DFT results

MgBe(SeO4)2 (P-4) / DFT (r2SCAN) / shear modulus of elasticity: 14 GPa / elastic modulus (E): 35 GPa
CaScVO4 (Pnma) / DFT (r2SCAN) / shear modulus of elasticity: 96 GPa / elastic modulus (E): 242 GPa
Fe5PdSb4 (Cm) / DFT (r2SCAN) / shear modulus of elasticity: 25 GPa / elastic modulus (E): 67 GPa
V5Si3 (pentavanadium trisilicide) (I4/mcm) / DFT (r2SCAN) / shear modulus of elasticity: 134.8 GPa / elastic modulus (E): 331 GPa [measured: shear modulus = 101 GPa, Young's modulus = 257 GPa (D8m)]
troilite (FeS) (P-62c) / r2SCAN+rVV10 / shear modulus of elasticity: 32 GPa / elastic modulus (E): 87 GPa
hexagonal Pd2Ge (P-62m) / DFT (PBEsol) / shear modulus of elasticity: 44 GPa / elastic modulus (E): 121 GPa
Cr4Te5 (I4/m) / DFT (r2SCAN) / shear modulus of elasticity: 29 GPa / elastic modulus (E): 73 GPa
Sr4Be3Si20 (Pm-3n) / DFT (r2SCAN) / shear modulus of elasticity: 53 GPa / elastic modulus (E): 130 GPa
RbFeO2 (rubidium ferrite) (Pna21) / r2SCAN+U / shear modulus of elasticity: 21 GPa / elastic modulus (E): 55 GPa
Fe3Sc5O12 (P31m) / DFT (r2SCAN) / shear modulus of elasticity: 76 GPa / elastic modulus (E): 201 GPa
Mo3B (Cmcm) / DFT (r2SCAN) / shear modulus of elasticity: 118 GPa / elastic modulus (E): 310 GPa
Li2Ba4Hf5Ta6O23 (P-3m1) / DFT (r2SCAN) / shear modulus of elasticity: 105 GPa / elastic modulus (E): 265 GPa
LiGa3GeBiSb (P3m1) / r2SCAN+D4 / shear modulus of elasticity: 35 GPa / elastic modulus (E): 86 GPa
Co3F10 (P21) / r2SCAN+U / shear modulus of elasticity: 26 GPa / elastic modulus (E): 56 GPa
WMn2Al2Si4 (I4/mmm) / DFT (r2SCAN) / shear modulus of elasticity: 163 GPa / elastic modulus (E): 382 GPa
HfCuIn (F-43m) / DFT (PBEsol) / shear modulus of elasticity: 66 GPa / elastic modulus (E): 167 GPa